{"formula": "monoclinic C4H6O5N6", "sg": "P2_1, no. 4", "xc": "r²SCAN+rVV10", "crystal density [g/cc]": 1.83, "decomposition energy ΔEd (compound minus competing phases) [meV/atom]": 520, "cohesive energy (E_coh) [eV atom⁻¹]": 4.37}
{"formula": "rhombohedral Ti2CuAl3", "sg": "R-3m, no. 166", "xc": "r2SCAN meta-GGA", "site magnetic moment (max.) [μB]": 0.73, "saturation magnetization [T]": 0.23, "abs((N_↑ − N_↓)/(N_↑ + N_↓)) at EF [%]": 41, "energy change from FM to the most stable non-FM ordering [meV per magnetic atom]": 13}
{"formula": "monoclinic SrSiN2", "sg": "P2_1/c, no. 14", "xc": "r2SCAN meta-GGA", "electron density-of-states effective mass [m_e]": 0.46, "DOS effective mass md* for holes [m_e]": 1.68, "smallest vertical gap to the next band up among states near the conduction band edge [eV]": 0.49, "lightest principal electron mass [m_e]": 0.34, "heaviest principal electron mass [m_e]": 0.59, "energy of the lowest opposite-spin conduction state above the conduction band minimum [eV]": 0.00}
{"formula": "tetragonal Tl7Bi", "sg": "I4/mmm, no. 139", "xc": "r²SCAN+rVV10", "modulus of elasticity in shear [GPa]": 6, "modulus of elasticity [GPa]": 18}
{"formula": "monoclinic Al2SiTe", "sg": "C2/m, no. 12", "xc": "r2SCAN meta-GGA", "crystal density [g/cc]": 3.28, "decomposition energy ΔEd (compound minus competing phases) [meV/atom]": 36, "cohesive energy (E_coh) [eV atom⁻¹]": 3.73}
{"formula": "Y2AgS", "sg": "Cmcm", "case": "(010) surface", "xc": "r2SCAN meta-GGA", "specific surface energy [J/m²]": 0.8}
{"formula": "orthorhombic La2AgSe", "sg": "Cmcm, no. 63", "xc": "r2SCAN meta-GGA", "volume per atom [Å³ per atom]": 29}
{"formula": "Y11CrF36", "sg": "P1", "xc": "r2SCAN meta-GGA", "volume per atom [Å³ per atom]": 11}
{"formula": "cubic FeBe3", "sg": "Pm-3m, no. 221", "xc": "r2SCAN meta-GGA", "site magnetic moment (max.) [μB]": 1.85, "saturation magnetization [T]": 0.59, "abs((N_↑ − N_↓)/(N_↑ + N_↓)) at EF [%]": 57, "energy change from FM to the most stable non-FM ordering [meV per magnetic atom]": 184}
{"formula": "rhombohedral ZnInAsTe", "sg": "R3m, no. 160", "xc": "DD-r²SCANH with spin-orbit coupling", "theoretical electronic band gap [eV]": 0.9}
{"formula": "Zr4N5", "sg": "I4/m", "xc": "r2SCAN meta-GGA", "formation energy [eV atom⁻¹]": -1.8}
{"formula": "(201) monoclinic Sc4Te4Se surface", "sg": "C2/m, no. 12", "xc": "r²SCAN+rVV10", "vacuum work function [eV]": 4.0}
{"formula": "rhombohedral BiSbTe2S", "sg": "R3m, no. 160", "xc": "r²SCAN+rVV10", "modulus of elasticity in shear [GPa]": 19, "modulus of elasticity [GPa]": 48}
{"formula": "triclinic Rb2BaCl6", "sg": "P-1, no. 2", "xc": "G0W0 with the Bethe-Salpeter equation (from r²SCAN)", "theoretical optical gap E_opt from G_0W_0 plus the Bethe-Salpeter equation [eV]": 3.00, "energy of the lowest-lying direct excitonic state at the G₀W₀+BSE level [eV]": 3.00, "theoretical exciton binding energy included in the optical gap [eV]": 2.33}
{"formula": "orthorhombic cesium stannate", "sg": "Cmcm, no. 63", "xc": "HSE06 hybrid DFT", "theoretical direct band gap [eV]": 4.19, "theoretical fundamental gap including spin–orbit effects [eV]": 4.19}
{"formula": "hexagonal Hf2Mn3Ge", "sg": "P6_3/mmc, no. 194", "xc": "r2SCAN meta-GGA", "energy cost of the most favourable interchange of two atoms of different species [eV]": 0.84}
{"formula": "cubic BaSrZnWO6", "sg": "F-43m, no. 216", "xc": "HSE06 hybrid DFT", "volume per atom [Å³ per atom]": 13}
{"formula": "Bi2ZrO5", "sg": "Pnma", "xc": "HSE06 hybrid DFT", "total magnetic moment per atom [μB/atom]": 0.0}
{"formula": "triclinic Ag16Cu8IrP7Se32", "sg": "P1, no. 1", "xc": "r2SCAN meta-GGA", "compression modulus [GPa]": 40}
{"formula": "CaZn2As2", "sg": "P-3m1", "xc": "r²SCANh", "theoretical direct band gap [eV]": 1.38, "theoretical fundamental gap including spin–orbit effects [eV]": 1.28, "crystal density [g/cc]": 5.12, "decomposition energy ΔEd (compound minus competing phases) [meV/atom]": -101, "expt.": "density 5.06 g/cm³ (CaAl2Si2 type, X-ray density, X-ray diffraction)"}
{"formula": "chalcopyrite cadmium tin diphosphide", "xc": "HSE06 hybrid DFT", "formation energy [eV atom⁻¹]": -0.2, "expt.": "formation enthalpy -89.8 kJ/mol"}
{"formula": "SrYIn", "sg": "P63/mmc", "xc": "r2SCAN meta-GGA", "volume per atom [Å³ per atom]": 32}
{"formula": "Ca5Pb2GaBr16", "sg": "Cm", "xc": "HSEsol", "formation energy [eV atom⁻¹]": -1.7}
{"formula": "(110) tetragonal La2MgAl7 surface", "sg": "P-4m2, no. 115", "xc": "r²SCAN+rVV10", "vacuum work function [eV]": 3.9}